Task: estimate the r²SCAN result for rhombohedral DyZnPO (#166).
Answer: avg. Bader charge (Dy) 2.07 e, avg. Bader charge (Zn) 0.65 e, avg. Bader charge (P) -1.31 e and avg. Bader charge (O) -1.42 e

Q: What does r2SCAN+U give for Ba2WF8 (C2/m)?
A: The avg. Bader charge (Ba) is 1.75 e, the avg. Bader charge (W) is 2.76 e and the avg. Bader charge (F) is -0.78 e.

Q: What does r2SCAN+U+rVV10 give for rhombohedral Rb2NiMnCl6 (#166)?
A: The avg. Bader charge (Rb) is 0.88 e, the avg. Bader charge (Ni) is 1.16 e, the avg. Bader charge (Mn) is 1.46 e and the avg. Bader charge (Cl) is -0.73 e.

Q: What does r2SCAN+rVV10 give for trigonal RbTlPaBr6 (#163)?
A: The avg. Bader charge (Rb) is 0.86 e, the avg. Bader charge (Tl) is 0.74 e, the avg. Bader charge (Pa) is 2.32 e and the avg. Bader charge (Br) is -0.65 e.

Q: What does r²SCAN give for orthorhombic Zr5In3 (#69)?
A: The avg. Bader charge (Zr) is 0.66 e and the avg. Bader charge (In) is -1.09 e.

Task: estimate the r2SCAN+rVV10 result for triclinic C14H18N4O2 (#2).
Answer: avg. Bader charge (C) 0.27 e, avg. Bader charge (H) 0.04 e, avg. Bader charge (O) -0.51 e and avg. Bader charge (N) -0.84 e

Task: estimate the r2SCAN+rVV10 result for rhombohedral K4PaNp3S8 (#166).
Answer: avg. Bader charge (K) 0.80 e, avg. Bader charge (Pa) 2.13 e, avg. Bader charge (Np) 1.81 e and avg. Bader charge (S) -1.34 e

Task: estimate the r²SCAN result for spinel CoRh2S4.
Answer: avg. Bader charge (Co) 0.87 e, avg. Bader charge (Rh) 0.63 e and avg. Bader charge (S) -0.54 e

Q: What does r2SCAN+rVV10 give for orthorhombic OsOBrCl (#44)?
A: The avg. Bader charge (Os) is 1.61 e, the avg. Bader charge (O) is -0.93 e, the avg. Bader charge (Br) is -0.25 e and the avg. Bader charge (Cl) is -0.43 e.

Task: estimate the r2SCAN+rVV10 result for C6H6N4O3Pb (P-1).
Answer: avg. Bader charge (Pb) 1.46 e, avg. Bader charge (C) 0.45 e, avg. Bader charge (O) -1.26 e, avg. Bader charge (N) -0.52 e and avg. Bader charge (H) 0.28 e

Q: What does r²SCAN give for tetragonal BaIrCuGa2 (#123)?
A: The avg. Bader charge (Ba) is 1.26 e, the avg. Bader charge (Ir) is -1.42 e, the avg. Bader charge (Cu) is -0.19 e and the avg. Bader charge (Ga) is 0.18 e.

Q: What does r²SCAN give for orthorhombic CaSn2O5 (#63)?
A: The avg. Bader charge (Ca) is 1.59 e, the avg. Bader charge (Sn) is 2.55 e and the avg. Bader charge (O) is -1.34 e.

Task: estimate the r²SCAN result for orthorhombic Sc3Ni2Si4 (#62).
Answer: avg. Bader charge (Sc) 1.53 e, avg. Bader charge (Ni) -0.79 e and avg. Bader charge (Si) -0.76 e

Task: estimate the r²SCAN result for orthorhombic YMgAg (#62).
Answer: avg. Bader charge (Y) 1.50 e, avg. Bader charge (Mg) 1.30 e and avg. Bader charge (Ag) -2.80 e

Task: estimate the r²SCAN result for orthorhombic Mg3Pt2Ga3 (#63).
Answer: avg. Bader charge (Mg) 1.59 e, avg. Bader charge (Pt) -2.07 e and avg. Bader charge (Ga) -0.21 e

Q: What does r²SCAN give for rhombohedral Ba8Bi10O27 (#148)?
A: The avg. Bader charge (Ba) is 1.60 e, the avg. Bader charge (Bi) is 2.14 e and the avg. Bader charge (O) is -1.27 e.